CuVZr (space group Imma, no. 74), using the ZrVIr cell parameters / r2SCAN / spin polarisation near the Fermi level -9.19 % / largest spin moment on one atom 1.681 μB
MoS3TaTe (space group P3m1, no. 156) / rVV10 / spin polarisation near the Fermi level -15.11 % / largest spin moment on one atom 0.279 μB
Au2CrO2 (space group P-3m1, no. 164), (0001) in-plane biaxial strain of +0.5% / HISS / spin polarisation near the Fermi level 56.90 % / largest spin moment on one atom 2.618 μB / energy relative to the unstrained cell 0.602 meV/atom / mean in-plane stress, positive in tension 1.466 GPa
Ca2NiPd (space group Fm-3m, no. 225), using the Ca2PtPd cell parameters / HSE06 / spin polarisation near the Fermi level -33.22 %
CaCuF6 (space group R-3, no. 148), (0001) in-plane biaxial strain of +1.6% / PBEsol / spin polarisation near the Fermi level 99.98 % / largest spin moment on one atom 0.518 μB / energy relative to the unstrained cell 0.492 meV/atom / mean in-plane stress, positive in tension 0.300 GPa
CrInO2 (space group R-3m, no. 166), (11-20) in-plane biaxial strain of +1% / HLE17 (remark: doubtful) / spin polarisation near the Fermi level 14.99 %
ErZnAsO (space group R-3m), on the lattice of LaZnAsO / PBEsol / spin polarisation near the Fermi level -92.31 % / largest spin moment on one atom 2.635 μB
AuCoMnPt (space group Pmmm, no. 47) / AM05 (remark: not the ground state; doubtful: the run may have ended in a false, metastable or unconverged electronic or spin state) / spin polarisation near the Fermi level -63.86 %